Simulation summary

When BiRuO₃ (P4mm, No. 99) is calculated with LDA, the formation enthalpy is -1.16 eV atom⁻¹.
We ran PBE on Mg3Zn2CdSe6 (P31m) and found that its computed lowest direct band-gap energy E_dir is 1.590 eV.
When Nb₄AlC₃ MAX phase (+3.6% shear strain between [1-100] and [11-20]) is calculated with rev-vdW-DF2, the density of electronic states g(E) within roughly 0.4 eV on either side of the Fermi level is 0.292 states/eV per atom.
We ran PBEsol on CaPbO₃ (Pm-3m, No. 221) (remark: doubtful) and found that its density of electronic states g(E) within roughly 0.2 eV on either side of the Fermi level is 0.104 states/eV per atom.
When an ultrathin sheet of BiSbTe₃ is calculated with rSCAN, the electron affinity (EA) is 4.28 eV.
When SnPbSi₂O₈ (Imm2, No. 44) is calculated with WC, the electron band mass is 0.21 m_e.
When HfSnO₄ (P-3m1, No. 164) is calculated with LDA, the computed bandgap energy is 2.17 eV.
When Ag₃SBr (R3, No. 146) is calculated with r2SCAN (remark: without LO-TO splitting), the top zone-centre optical mode is 268 cm^-1.